Calculated properties

Crystal	Space group	System	Functional	Result
In4SbAs3	P3m1	+1.6% biaxial strain in the (0001) plane, other dimensions held	GGA-PBEsol	mean nearest-neighbor separation 2.682 Å; shortest Sb–neighbor distance in the first coordination shell 2.785 Å; d_max from Sb to its first coordination shell 2.850 Å
tantalum niobium carbide Ta₇NbC₈	No. 12	+2% biaxial strain in the (001) plane, other dimensions held	GGA-PBE	mean nearest-neighbor separation 2.254 Å; shortest Nb–neighbor distance in the first coordination shell 2.273 Å; d_max from Nb to its first coordination shell 2.288 Å
barium titanium lead oxide Ba₂TiPbO₆	No. 87	on the lattice of Ba2ZrPbO6	GGA-PBEsol	mean nearest-neighbor separation 2.204 Å; average distance from the Ti site to its 6 nearest neighbors 2.000 Å
W3MoS8	P-6m2	+1% uniaxial strain along [1-100], other dimensions held	PBE+D3(BJ)	mean nearest-neighbor separation 2.407 Å; shortest S–neighbor distance in the first coordination shell 2.402 Å; d_max from S to its first coordination shell 2.415 Å